Calculated properties

Calculations on ordered Sn0.5Ge0.2Si0.3 in Imm2 ((100)-plane biaxial strain: -2.4%) with MACE-MPA-0 (machine-learned potential) yield a lowest zone-centre optic mode frequency (negative when imaginary) of 25.42 1/cm. Calculations on ZrTiCu in P4/nmm with DFT-PBEsol yield a lowest zone-centre optic mode frequency (negative when imaginary) of 84.07 1/cm, a basal-plane ρ_e-ph at room temperature of 29.96 uOhm cm, a phonon-limited resistivity along the c axis at room temperature of 44.84 uOhm cm, an EPC constant λ of 0.426 and an electron mean free path (EMFP) at room temperature of 4.955 nm. With DFT-PBEsol, we obtain for CdGaAsO in R3m (remark: without LO-TO splitting) an ω_max(Γ) of 516 1/cm. With PET-OMAD-S+D3(BJ) (machine-learned potential), we obtain for MgHgPb2As3P in P1 a V/N of 27.4 Å3/atom. With MACE-MPA-0 (machine-learned potential), we obtain for ScPtPdIn in F-43m (-3.6% equibiaxial strain in (111), other strain components zero) a lowest zone-centre optic mode frequency (negative when imaginary) of 90.61 1/cm. With DFT-HSE06, we obtain for Zn3Al2O6 in R3m (lattice parameters set to Zn3Ga2O6 values) a calculated energy band gap of 3.39 eV. With MACE-MPA-0 (machine-learned potential), we obtain for Ag2CaSiTe4 in I-42m a lowest zone-centre optic mode frequency (negative when imaginary) of 32.60 1/cm. Calculations on Nb7V in I4/mmm with DFT-r2SCAN yield a V/N of 17.5 Å3/atom. With MVS, we obtain for MgYScHfO6 in R3 ((0001)-plane biaxial strain: -2.4%) a calculated energy band gap of 5.42 eV. With MACE-MPA-0 (machine-learned potential), we obtain for PdGa2 in Fm-3m a lowest zone-centre optic mode frequency (negative when imaginary) of 148.5 1/cm. Calculations on NaAgLi2ZrO4 in Cm with r2SCAN+D3(BJ)-ATM (remark: doubtful: it includes the strain energy of another functional's geometry) yield an excess enthalpy over a mechanical mixture of C2/m Na2Li2ZrO4 and C2/m Ag2Li2ZrO4 of 2.418 meV/atom. Calculations on Sc3Ni2Zn in P4/mmm with DFT-r2SCAN yield a lowest zone-centre optic mode frequency (negative when imaginary) of 93.68 1/cm. Calculations on Sr3Al2As4 in C2/c (P = 1 GPa) with DFT-PBEsol yield a V/N of 25.8 Å3/atom. Calculations on BaMg2Sb2O8 in R-3 with r2SCAN+D3(BJ)-ATM yield a V/N of 14.0 Å3/atom. Calculations on Rb2Sb2STe2Se in P1 with AM05 yield a V/N of 39.8 Å3/atom. Calculations on Ti4AsSiN2 in P-6m2 with PET-OMat-S (machine-learned potential) yield a formation energy from the elements of -1.25 eV per atom. Calculations on Tl4O4ClFI2 in Fmm2 with vdW-DF2 yield a N(E) within ~0.4 eV of E_F of 0.252 states/eV per atom and an excess enthalpy over a mechanical mixture of Pmm2 Tl2O2ClI and Pmm2 Tl2O2FI of 6.376 meV/atom. Calculations on Cu2AgVTe4 in P-42m with DFT-HSE06 (remark: doubtful: it includes the strain energy of another functional's geometry) yield an excess enthalpy over a mechanical mixture of P-43m Cu3VTe4 and P-43m Ag3VTe4 of -3.270 meV/atom. With PET-OMAD-S+D3(BJ) (machine-learned potential), we obtain for Ag2GaBTe3Se in P1 a formation energy from the elements of 0.01 eV per atom. With LDA (VWN), we obtain for TaTi3Mo4 in Pmmm a N(E) within ~0.2 eV of E_F of 1.497 states/eV per atom. Calculations on D022 TiAl3 in I4/mmm with PET-MAD-S 1.6 (machine-learned potential) yield a V/N of 15.6 Å3/atom. Calculations on Mg3TiIr4 in P4/mmm with DFT-PBEsol (remark: without LO-TO splitting) yield an ω_max(Γ) of 371 1/cm. Calculations on TiHfCAs in P63mc with DFT-PBEsol yield an incompressibility of 179 GPa. Calculations on ordered AlP0.4As0.6 in I-4m2 (+2% equibiaxial strain in (110), other strain components zero) with DFT-r2SCAN yield a lowest zone-centre optic mode frequency (negative when imaginary) of 82.12 1/cm, an average electronic part of the relative permittivity of 7.973 and a directionally averaged long-wavelength refractive index of 2.824.